DFT results

1. α-cristobalite SiO2(101) with 4.9 single silanols per nm², C atom (in C6H20InN3; bonded to 3 H and N; 1.2 Å above the adsorbate-free surface's top heavy atom) of reacted In(NMe2)3 (turned into C6H20InN3 (with H2 from the slab, on O)), coverage 0.61 per nm²: PBEsol ΔSCF on r²SCAN+rVV10 geometries (remark: not checked against measurements; other products may be lower) core-level C 1s binding-energy shift (relative to C bonded to 3 H and N in gaseous In(NMe2)3) 0.07 eV
2. amorphous HfO2 with 6.7 OH groups/nm², C atom (bonded to 2 H and 2 C; one of 2 alike) of intact adsorbed BuOH, coverage 0.84 per nm²: r²SCAN ΔSCF on r²SCAN+rVV10 geometries (remark: not checked against measurements; one small patch, and a learned potential made the glass) core-level C 1s binding-energy shift (relative to C bonded to 2 H and 2 C in gaseous BuOH, 1.52 and 1.52 Å from its heavy neighbours) -0.77 eV, initial-state part of the C 1s shift (relative to C bonded to 2 H and 2 C in gaseous BuOH, 1.52 and 1.52 Å from its heavy neighbours) 0.41 eV, final-state (screening) part of the C 1s shift (relative to C bonded to 2 H and 2 C in gaseous BuOH, 1.52 and 1.52 Å from its heavy neighbours) -1.18 eV
3. Al2O3(0001) (α phase, clean surface), C atom (in C3H5O2; bonded to 3 H and C) of reacted EtCOOH (split into C3H5O2 (on Al) and H (on O)), coverage 0.73 per nm²: PBEsol ΔSCF on r²SCAN+rVV10 geometries (remark: not checked against measurements; other products may be lower) core-level C 1s binding-energy shift (relative to C bonded to 3 H and C in gaseous EtCOOH) -0.62 eV
4. bare Ru(0001), C atom (bonded to 3 C and Ru; one of 3 alike) of intact adsorbed (2,4-dimethylpentadienyl)(ethylcyclopentadienyl)ruthenium, coverage 0.99 per nm²: r²SCAN ΔSCF on r²SCAN+rVV10 geometries (remark: not checked against measurements; partly dissociated, with a bond stretched by over 18%) core-level C 1s binding-energy shift (relative to C bonded to 3 C and Ru in gaseous Ru(EtCp)(dmpd), 1.43, 1.43, 1.50 and 2.15 Å from its heavy neighbours, after adding the adsorbate-free surface's work function) -0.36 eV, initial-state part of the C 1s shift (relative to C bonded to 3 C and Ru in gaseous Ru(EtCp)(dmpd), 1.43, 1.43, 1.50 and 2.15 Å from its heavy neighbours, after adding the adsorbate-free surface's work function) 1.99 eV, final-state (screening) part of the C 1s shift (relative to C bonded to 3 C and Ru in gaseous Ru(EtCp)(dmpd), 1.43, 1.43, 1.50 and 2.15 Å from its heavy neighbours, after adding the adsorbate-free surface's work function) -2.35 eV
5. H–Si(100)(2×1) with one Si–H bond per dimer atom, C atom (in C3H9Si; bonded to 3 H and Si; one of 3 alike) of the adsorbed product of the step Si-H* + SiMe3(NMe2) → Si-SiMe3* + HNMe2, coverage 0.85 per nm²: HSE06 ΔSCF on r²SCAN+rVV10 geometries (remark: not checked against measurements; the product may have lower forms) core-level C 1s binding-energy shift (relative to C bonded to 3 H and Si in gaseous SiMe3(NMe2)) -1.04 eV
6. β-Si3N4(0001) with 6.0 NH2 and 6.0 NH per nm², C atom (in C2H4O; bonded to 3 H and C) of reacted MeCHO (turned into C2H6NO (with NH2 from the slab, on Si)), coverage 0.67 per nm²: HSE06 ΔSCF on r²SCAN+rVV10 geometries (remark: not checked against measurements; other products may be lower) core-level C 1s binding-energy shift (relative to C bonded to 3 H and C in gaseous MeCHO) -2.41 eV